{"formula": "Zr₂RhAl₃", "sg": "R3̄m", "xc": "r²SCAN", "remark": "metallic, and in good metals electrons carry most of the heat", "bulk over shear modulus": 1.59, "longitudinal sound speed [km/s]": 6.66, "transverse sound speed [km/s]": 3.90, "mean sound speed [km/s]": 4.32, "Debye temperature [K]": 500, "minimum lattice thermal conductivity [W/(m K)]": 1.2}
{"formula": "Hf₅Mn₄Zn", "sg": "P4/mmm", "xc": "r²SCAN", "remark": "metallic, and in good metals electrons carry most of the heat", "bulk over shear modulus": 2.09, "longitudinal sound speed [km/s]": 4.07, "transverse sound speed [km/s]": 2.20, "mean sound speed [km/s]": 2.46, "Debye temperature [K]": 284, "minimum lattice thermal conductivity [W/(m K)]": 0.71}
{"formula": "Ba₂SrGa₂", "sg": "Immm", "xc": "r²SCAN", "mean Bader charge (Ba) [e]": 0.99, "mean Bader charge (Sr) [e]": 1.13, "mean Bader charge (Ga) [e]": -1.56}
{"formula": "C₁₄H₄₂CdN₄O₁₆", "sg": "C2", "xc": "r2SCAN+rVV10", "formation energy [eV/atom]": -0.7}
{"formula": "CuZrTiO₅", "sg": "P2₁2₁2₁", "xc": "r2SCAN+U", "field gradient Vzz (Cu) [×10²¹ V/m²]": -11.6, "field gradient's asymmetry (Cu)": 0.19, "quadrupole coupling size (Cu) [MHz]": 61.8, "highest NQR line (Cu) [MHz]": 31.1, "field gradient Vzz (Zr) [×10²¹ V/m²]": 5.73, "field gradient's asymmetry (Zr)": 0.32}
{"formula": "UNiGe", "sg": "Pnma", "xc": "r²SCAN", "states at the Fermi level [per eV per atom]": 0.67}
{"formula": "Fr3BAs2", "sg": "C2/c", "xc": "r2SCAN+rVV10", "mean Bader basin volume (Fr) [Å³]": 45.2, "mean Bader basin volume (B) [Å³]": 15.9, "mean Bader basin volume (As) [Å³]": 44.3}
{"formula": "V₃SCl₇", "sg": "Cm", "xc": "r2SCAN+U+rVV10", "hole density of states mass [m_e]": 8.1, "effective density of valence states at 300 K [per cm³]": 5.8e+20, "distance to the next valence band of its spin [eV]": 0.04}
{"formula": "C8H18N2O9", "sg": "P2/c", "xc": "r2SCAN+rVV10", "electron density of states mass [m_e]": 6.0, "effective density of conduction states at 300 K [per cm³]": 3.7e+20, "distance to the next conduction band [eV]": 0.04, "hole mass [m_e]": 32, "hole density of states mass [m_e]": 18, "effective density of valence states at 300 K [per cm³]": 2e+21}
{"formula": "CsTlZnBr₄", "sg": "P2₁/m", "xc": "r2SCAN+rVV10", "hole mass (at 5° from the normal to the bc plane) [m_e]": 0.75, "hole mass (at 5° from c) [m_e]": 1.4, "hole mass (along b) [m_e]": 3.9}
{"formula": "Ba3In(BO3)3", "sg": "R-3", "xc": "r2SCAN + spin-orbit coupling", "valence spin splitting [meV]": 0.00, "valence spin splitting coefficient α [eV Å]": 0.00, "conduction spin splitting [meV]": 0.00, "conduction spin splitting coefficient α [eV Å]": 0.00}
{"formula": "mullite-type Al₅O₆(BO₃)", "xc": "r²SCAN", "theoretical band gap [eV]": 5.6}
{"formula": "Ra₂AsCl", "sg": "R3̄m", "xc": "r2SCAN+rVV10", "hole mass (in the ab plane) [m_e]": 3.5, "hole mass (along c) [m_e]": 14}
{"formula": "IrPd₂In₃", "sg": "Cmmm", "xc": "r²SCAN", "colour CIELAB (L*)": 69, "colour CIELAB (a*)": 1, "colour CIELAB (b*)": -1, "colour CIELAB (C*)": 2}
{"formula": "MgGaAlTe3Se", "sg": "P1", "xc": "r2SCAN+rVV10", "gap slope with pressure [meV/GPa]": -58.4, "theoretical gap slope with log volume [eV]": 1.95, "theoretical least direct gap slope with log volume [eV]": -1.68, "hydrostatic bulk modulus [GPa]": 33.4}
{"formula": "thiourea", "sg": "Pmc2₁", "xc": "r2SCAN+rVV10", "nearest neighbours (H–N) [Å]": 1.01, "nearest neighbours (C–N) [Å]": 1.33, "nearest neighbours (C–S) [Å]": 1.71}
{"formula": "Y₅AuTe₄", "sg": "I4/m", "xc": "r2SCAN+rVV10", "bulk modulus [GPa]": 62}
{"formula": "La₂IrGa", "sg": "P2₁/m", "xc": "r²SCAN", "elastic constant (C44) [GPa]": 14.7, "elastic constant (C55) [GPa]": 20.2, "elastic constant (C66) [GPa]": 19.3, "elastic constant (C15) [GPa]": 7.2, "elastic constant (C25) [GPa]": 3.9, "elastic constant (C35) [GPa]": 1.9}
{"formula": "YPaGe2O8", "sg": "I-4m2", "xc": "r²SCAN", "field gradient Vzz (Y) [×10²¹ V/m²]": 5.69, "field gradient's asymmetry (Y)": 0.00, "field gradient Vzz (Pa) [×10²¹ V/m²]": -1.17, "field gradient's asymmetry (Pa)": 0.00}
{"formula": "BaLa₂Cr₂TiO₉", "sg": "Cmmm", "xc": "r2SCAN+U", "electrons per atom (filled shells, Cr 3d)": 4.1, "band centre from the valence band top (filled shells, Cr 3d) [eV]": -2.38, "electrons per atom (filled shells, Ti 3d)": 1.9, "band centre from the valence band top (filled shells, Ti 3d) [eV]": -4.28, "electrons per atom (filled shells, O 2p)": 5.0, "band centre from the valence band top (filled shells, O 2p) [eV]": -3.22}
{"formula": "Cu₃Au₅", "sg": "Cmmm", "xc": "r²SCAN", "unscreened plasma energy of free electrons [eV]": 7.40, "least unscreened plasma energy over polarisations [eV]": 7.29, "plasmonic quality −ε1/ε2 at 633 nm": 1.2, "sunlight absorbed by an opaque piece [%]": 23, "daylight through a 10 nm film [%]": 43, "width of hyperbolic range [eV]": 0.00}
{"formula": "CsAcW₂O₇", "sg": "P4/mmm", "xc": "r2SCAN+U shifted to the HSE06 gap", "theoretical onset above band gap [eV]": 0.44, "onset of direct absorption at 10 per μm [eV]": 2.92, "direct absorption at 589 nm [per μm]": 1.4, "efficiency of an ideal solar cell 0.5 μm thick by direct absorption [%]": 15.7}
{"formula": "CuNi₂Mn₃(PO₄)₆", "sg": "P1", "xc": "HSE06", "theoretical least direct gap [eV]": 1.06}
{"formula": "YPuCl6", "sg": "C2", "xc": "r2SCAN+rVV10", "electron mass (at 15° from the normal to the bc plane) [m_e]": 23}